Task: estimate the DFT-HSE06 result for Cs3RbPd2Te2Se2 in P1 (remark: doubtful: it includes the strain energy of another functional's geometry).
Answer: energy of mixing from Cs3RbPd2Te4 and Cs3RbPd2Se4 in the C2 structure 14.55 meV/atom